Simulation summary

Formula, Symmetry, System, Functional, Remark, Result
amorphous 2:2:1 indium-gallium-zinc oxide, -, "O atom (bonded to 2 In and 1 Ga at 1.87 to 2.16 Å), defect-free, melt-quenched sample 5", LAK on r²SCAN geometries, such values missed their lab check; a learned potential made the glass, NQCC C_Q for ¹⁷O 4.27 MHz
"monoclinic HfO₂, space group P21/c, with Ge substituted on 18.8% of the cation sublattice", -, "fully relaxed Hf₂₆Ge₆O₆₄ supercell, one special quasi-random structure", r²SCAN+rVV10, the monoclinic phase is strongly distorted, β 97.3 degrees; volume per cation 33.66 Å^3
gallium (Ga), No. 63, "(101) surface orientation, in-plane transport direction orthogonal to [101̄], no grain boundaries, purely diffuse surface scattering", r²SCAN + a Boltzmann size-effect model, not checked against measurements; the lattice has imaginary phonons at 295 K in one or more functionals, "295 K resistivity of a square nanowire, 5 nm × 5 nm cross-section 29.3 μΩ cm; 295 K resistivity of a square nanowire, 10 nm × 10 nm cross-section 19.4 μΩ cm; 295 K resistivity of a square nanowire, 20 nm × 20 nm cross-section 14.5 μΩ cm"
the reactant complex of the gas-phase ligand exchange SnCl4 + Al(C2H5)3 → Sn(C2H5)Cl3 + Al(C2H5)2Cl, -, singlet, PW6B95-D3(BJ)//ωB97X-D3(BJ), not checked against measurements, ΔH_298 with respect to the isolated reactants -30.0 kJ/mol
an isolated pair of neutral Mn and La atoms, -, "lowest electronic state found, relative to the separate atoms", scalar-relativistic PBE0, not checked against measurements, pair interaction energy at an interatomic distance of 0.7 Å 647.4 eV; pair interaction energy at an interatomic distance of 0.8 Å 387.9 eV; pair interaction energy at an interatomic distance of 0.9 Å 230.4 eV; pair interaction energy at an interatomic distance of 1 Å 137.6 eV; pair interaction energy at an interatomic distance of 1.1 Å 83.21 eV; pair interaction energy at an interatomic distance of 1.2 Å 50.51 eV
the gas-phase dissociative ionization e⁻ + GeHF3 → GeHF2 + F⁺ + 2 e⁻, -, -, ωB97M-V//ωB97X-D3(BJ), not checked against measurements, 0 K thermochemical threshold energy 22.84 eV
reaction of adsorbed Mo(NH)Br₄ with adsorbed H to produce adsorbed Mo(NH)Br₃ and HBr on the Mo/N-terminated (001) surface of β-Mo₂N, -, -, r²SCAN+rVV10//rev-vdW-DF2, this method puts whole depositions too far uphill; the program warned about an electronic state, reaction energy with each species adsorbed separately 1.39 eV
alpha-quartz silicon dioxide, -, "defect pair of arsenic substituting for silicon and nitrogen substituting for oxygen, charge -1, spin 1/2, about C1 symmetry, nucleus: As with 1 N at 1.70 Å and 3 O at 1.80 to 1.95 Å, part of the defect and with the most spin", DD-PBE0 on HSE06 geometries, this charge is never the stable one, quadrupole coupling constant e²qQ/h of ⁷⁵As -223 MHz; ∫(ρ↑ − ρ↓) dV over the atom's Voronoi cell 0.391 electrons
clean (0001) facet of Ru, -, "reaction Hf(NMe2)4 → Hf(NMe2)3* + NMe2* (Hf(NMe2)4 = tetrakis(dimethylamido)hafnium) at a full inhibitor layer of bis(dimethylamino)dimethylsilane (bound by SiMe2(NMe2)2 → SiC6H17N2* + ½ H2; 1.9 per nm²), in-plane cell area 1.57 nm², pressure of the gas 10 Pa", transition-state theory on optB88-vdW//r²SCAN+rVV10, "not checked against measurements; from a constrained structure, not a true saddle; the final products' energy is unknown; the inhibitors move aside, over an unknown barrier; with estimated vibrations", "lg(r_net / s⁻¹) per site, competing pathways excluded, T = 150 °C -26.6; lg(r_net / s⁻¹) per site, competing pathways excluded, T = 250 °C -22.8; lg(r_net / s⁻¹) per site, competing pathways excluded, T = 350 °C -20.2"
cobalt at the coincidence-lattice interface of copper (111) with the (0001) face of β-phase Si₃N₄, -, "one solute per 0.50 nm² of interface, lattice-matched at 9:1 surface cells with a 0° twist, mismatch strain of -0.3% and -0.3% taken up by Si₃N₄", DFT (PBEsol), "the same calculation in r2SCAN missed its lab check; an idealized interface, with no sites tried inside the Si3N4; the conductor would break within itself first; the fracture surfaces are metastable; includes a transfer of charge that parted faces wouldn't have", "free-surface minus interface segregation energy per solute atom (Rice-Wang, negative = embrittling), with the solute on the Si₃N₄ fracture surface 0.54 eV"
otherwise hydrogen-terminated Si(001) 2x1 surface, -, "reaction C2H4(g) → C2H4* (addition to dangling bonds; one C atom bonds to each site) at the two atoms of one dimer (bare Si and bare Si), 2.36 nm² supercell", HSE06-D3(BJ)//r²SCAN+rVV10 with a ωB97M-V cluster correction, r2SCAN+rVV10 missed its lab check on barriers, Ea (relative to the adsorbed state) 0.19 eV; ΔETS with reactants at infinite separation as reference -0.47 eV; activation energy of the reverse reaction 1.97 eV
a-HfO₂ (6.7 OH/nm²), -, "(cyclopentadienyl)tris(dimethylamido)hafnium adsorbed on a full inhibitor layer of acetic acid (bound by AcOH + OH* → C2H3O2* + H2O; 6.7 per nm²), surface cell area 1.19 nm²", transition-state theory on ωB97M-V//r²SCAN+rVV10, not checked against measurements; one patch of a glass that a learned potential made; with estimated vibrations, Arrhenius Ea for molecular desorption at 250 °C 0.99 eV; base-10 logarithm of the rate constant for desorption of the intact molecule in s⁻¹ at 150 °C 7.3; base-10 logarithm of the rate constant for desorption of the intact molecule in s⁻¹ at 250 °C 9.6; base-10 logarithm of the rate constant for desorption of the intact molecule in s⁻¹ at 350 °C 11.1
isolated Cu adatom on W(110), -, -, r²SCAN+rVV10, this method missed its lab check on metal adatoms, Eb of the adatom relative to the free atom (negative = bound) -3.934 eV
a free-standing (001) film of 4 cation layers cut from monoclinic (P21/c) ZrO2, -, "in-plane lattice relaxed, with areas as cut, bare", PBEsol on r²SCAN+rVV10 geometries, "not checked against measurements; the film left that phase as it relaxed, and what it became depends on the search", "surface excess energy per unit area relative to the parent crystal, averaged over both sides 0.949 J/m^2; total energy relative to the bulk m-phase (P21/c) 397.5 meV per cation; magnitude of the vacuum-level step across the film 0.00 eV"
Mo-terminated A15 Mo3Al(001) / 8.2 O atoms per nm² / AlMo2-terminated A15 Mo3Al(001) junction, -, "from bottom to top, no twist between close-packed directions", r2SCAN meta-GGA, an idealized interface; a lower structure may exist, average QTAIM (Bader) charge of the interlayer O atoms -1.48 e; shortest O-Al contact 1.77 Å; shortest O-Mo contact 2.03 Å
gas-phase reaction PdMe2(PMe3)2 → PdMe2(PMe3) + PMe3, -, -, PBE0-D3(BJ), -, "r(Pd-P), leaving ligand, reactant geometry 2.292 Å; total WMBO to the leaving ligand 0.44; relaxed force constant of the breaking bond 142 N/m; Bader charge of the leaving ligand in the reactant 0.24 e; unrelaxed electronic dissociation energy 176 kJ/mol"
V_O-2H complex in a-GaZnO with Ga:Zn = 2:1, -, mean of the values at the individual sites, HSE06 (relaxed in HSE06) + transition-state theory with r²SCAN prefactors, a learned potential made the glass; not checked against measurements, "common logarithm of the lowest-barrier rate per second for two H on metal sites combining into H₂, q = 0, 100 °C -5.0; common logarithm of the lowest-barrier rate per second for two H on metal sites combining into H₂, q = 0, 250 °C 0.2; common logarithm of the lowest-barrier rate per second for two H on metal sites combining into H₂, q = 0, 400 °C 3.1"
spinel CuRh₂S₄, No. 227, r2SCAN lattice parameters and atomic positions, LAK, -, ρ₀λ product (constant mean free path approximation) 25.8 ×10⁻¹⁶ Ω m²
gas-phase reaction TaCl5(PH3) → TaCl5 + PH3, -, -, a collision-limit estimate on ωB97M(2)//PBE0-D3(BJ), not checked against measurements, upper bound on log10(k∞/s⁻¹) at 200 °C 10.4; upper bound on log10(k∞/s⁻¹) at 300 °C 11.6; upper bound on log10(k∞/s⁻¹) at 400 °C 12.5
pair of neutral H and Te atoms in vacuum, -, "CM-frame energies, classical scattering off the repulsive wall of the lowest electronic state found", scalar-relativistic ωB97M-V, not checked against measurements, elastic momentum-transfer cross section Qm at 100 eV 1.21 Å²; elastic momentum-transfer cross section Qm at 300 eV 0.560 Å²; elastic momentum-transfer cross section Qm at 1000 eV 0.207 Å²; elastic momentum-transfer cross section Qm at 3000 eV 0.0668 Å²
low-density amorphous InGaZnO₄ (5.53 g/cm³), -, "In atom (neighbours O at 2.09, 2.12, 2.22 and 2.32 Å; H at 2.13 Å; nearest metal Zn at 3.00 Å; 2.13 Å from the defect) with the most spin in its sphere at an O vacancy holding one H (charge 0; as H on metal; the missing O was bonded to 1 In and 2 Ga; nearest metals Ga at 1.7 Å, In at 2.3 Å, Ga at 2.5 Å, Ga at 3.5 Å and Zn at 3.6 Å)", HSE06 on r²SCAN geometries, not checked against measurements; a learned potential made the glass; it may ionize in a larger cell; this method's Ga and In couplings were 30 to 70% too small in two measured radicals; the isotropic part lacks core polarization; this form is never the stable one in HSE06, Fermi contact term for ¹¹⁵In 3737 MHz; smallest-magnitude principal value of the ¹¹⁵In hyperfine tensor 3665 MHz; second-strongest principal hyperfine coupling to the indium-115 nucleus 3668 MHz; ¹¹⁵In hyperfine interaction along the principal axis of strongest coupling 3879 MHz
clean Cu₂O(111), -, "ordered monolayer of the amine C4H11N (R-NH2 → RNH2*, R = butyl), 4.84 molecules/nm², 3 per cell", r²SCAN+rVV10 on rev-vdW-DF2 geometries, not checked against measurements; a non-stoichiometric surface may be more stable; not every molecule is bonded to the surface; includes a rearrangement of the surface, energy of reaction per attached molecule starting from the unfunctionalised substrate and the gas (negative if downhill) -1.63 eV
amorphous 1:2:1 indium-gallium-zinc oxide, -, "Ga atom (bonded to 4 O; 3.80 Å from the defect) at interstitial H (charge -1; as a hydroxyl; nearest metals Ga at 2.4 Å, In at 2.5 Å, Ga at 3.0 Å, In at 3.3 Å and Ga at 3.3 Å)", HSE06 on r²SCAN geometries, "such values missed their lab check; a learned potential made the glass; metals trap two of the electrons, and in HSE06 such forms are almost never as stable as charge +1; includes a lasting rearrangement of the glass; the sign means little, as η is near 1", ⁷¹Ga NMR quadrupolar coupling parameter C_Q 17.6 MHz
missing oxygen atom in amorphous In-Zn oxide with an In-to-Zn atomic ratio of 2:1, -, "168-atom supercell, sample 7", HSE06 (relaxed in HSE06), a learned potential made the glass; not checked against measurements; corrected for the glass's own relaxation, "migration energy for long-range transport measured from the global-minimum site, charge state +2 1.29 eV"
Al₃Pt₂, No. 164, "random substitution of aluminum by platinum, Al-site fraction 10%, overall site fraction 6.0/100", DFT (PBEsol), -, "RMS atomic displacement from lattice sites 0.18 Å; largest principal strain against the perfect crystal at equal volume (in any cell, uncertain by up to 2 points) 0.8 %"
gas-phase reaction SiH3(NMe2) + NH3 → SiH2(NH2)(NMe2) + H2, -, -, ωB97M-V//PBE0-D3(BJ), -, reaction enthalpy at 298 K -54.4 kJ/mol; reaction Gibbs free energy at 298 K and 1 bar -46 kJ/mol; reaction Gibbs free energy at 500 K and 1 bar -41 kJ/mol; reaction Gibbs free energy at 700 K and 1 bar -37 kJ/mol
the aqueous cleavage of the Sn-O bond of Sn(OH)3-OSn(OH)3 (a cluster model of SnO2) by water, -, "2 further explicit waters, in pure water, hydrolysis", LC-ωPBE-D3(BJ)/SMD//B3LYP-D4, "this method missed its lab check; in ωB97M-V/SMD it lies below a neighboring minimum, so is no barrier from that side; includes the metal's uptake of water; the metal may hold too few waters; forms with a further bridge, which can be much lower, were left out", "Gibbs energy of activation Δ‡G from separated reactants (tin–oxygen bond cleavage, T = 25 °C) -27.7 kJ/mol"
gas-phase dissociative electron attachment e⁻ + Nb(NMe2)4 → Nb(NMe2)3 + NMe2⁻, -, -, B2GP-PLYP-D3(BJ)//ωB97X-D3(BJ), not checked against measurements, 0 K thermochemical threshold energy 3.24 eV
antipolar Pbca phase of Hf₀.₅Zr₀.₅O₂ with Sc substituted on 6.25% of the cation sites and 1.56% of the O sites vacant for charge compensation, -, "Hf₁₅Zr₁₅Sc₂O₆₃ SQS supercell, one configuration, matched to the polar phase's (001) plane at 0% biaxial strain, own lowest-energy orientation", r²SCAN+rVV10, -, O effective coordination number 3.4; average bond length lav of O 2.134 Å
Σ37 (743)[-111] symmetric tilt grain boundary in CsCl-type IrAl, -, -, RPBE, not checked against measurements; may depend on the cell's size, "work of separation, W_sep 2.92 J/m^2"
Si₃₂P₄O₇₄ model of phosphosilicate glass with one phosphorus atom per eight silicon atoms, -, "reaction Si-O + H2O → Si-OH + H-O of one molecule with one Si-O bond, one bond selected for low product energy, r = 1.65 Å, CN(attacked Si) = 4 O, CN(leaving O) = 1 P + 1 Si, angle at the leaving atom 130°", r²SCAN+rVV10, "barely checked against measurements; the glass is a bond-switching model; probably about 0.2 eV too low, to judge by coupled cluster on molecules", energy of the activated complex relative to the free gas and the bare glass 0.59 eV; reaction barrier measured from the molecule's most stable state beside the bond 1.04 eV
silicon carbide (SiC), No. 216, "under uniaxial tension along [100], all other stress components relaxed", r2SCAN meta-GGA, -, deformation energy ΔE at 15% strain in tension 263.9 meV atom⁻¹; deformation energy ΔE at 17.5% strain in tension 357.9 meV atom⁻¹; deformation energy ΔE at 20% strain in tension 464.5 meV atom⁻¹; deformation energy ΔE at 22.5% strain in tension 582.7 meV atom⁻¹; deformation energy ΔE at 25% strain in tension 711.4 meV atom⁻¹; deformation energy ΔE at 27.5% strain in tension 849.1 meV atom⁻¹